Computed values

compound	symmetry	case	theory	remark	result
WNbMoAl	P4mm	-	hybrid DFT (HSE06)	-	DOS within ~0.2 eV of E_F 0.529 states/eV per atom
AlWMo	No. 42	fixed TiWAl cell	hybrid DFT (HSE06)	-	calculated band-gap energy 0.0 eV
TaTiSi4	Cm	-	DFT (r2SCAN)	-	density 5.983 g cm⁻³; mean NN distance 2.561 Å; cell parameter a 9.440 Å; length of lattice vector b 2.753 Å; unit cell dimension c 8.170 Å; angle between the a and c axes of the conventional cell 116.9 degrees
FePdOTe	No. 129	under uniaxial strain of -0.5% in the [110] direction	DFT (r2SCAN)	doubtful: it relaxed to a cell whose proportions differ from the given one's by over 8%	lowest q = 0 optical phonon frequency ν_opt (minus sign if imaginary) 40.18 cm^-1
CdZnCuMgSe4	No. 82	-	DFT-PBEsol	without LO-TO splitting	highest-frequency Γ mode without LO–TO splitting 275 cm^-1
LaVO4	I41/a	-	HSE06+BSE	doubtful	binding energy E_b of the lowest-energy direct exciton 1.266 eV; lowest dipole-allowed exciton energy 4.004 eV; n at 589 nm including e–h interaction 2.240
GaNiMg4	No. 97	-	PET-OMat-S (machine-learned potential)	-	isotropic shear modulus μ (Hill approximation) 24.63 GPa; polycrystalline Young's modulus (Hill) 64.72 GPa; elastic modulus C11 74.96 GPa; elastic modulus C12 55.93 GPa; elastic modulus C13 39.65 GPa; elastic modulus C33 101.2 GPa
InGaSe2	Pmn21	-	DFT (LDA)	-	volume 23 A^3/atom